First-principles data

Q: What does DFT (r2SCAN) give for Pd<sub>4</sub>Cu<sub>2</sub>Ag<sub>3</sub> intermetallic (C2/m, #12)?
A: The colour CIELAB (L*) is 81, the colour CIELAB (a*) is 1, the colour CIELAB (b*) is 5 and the colour CIELAB (C*) is 5.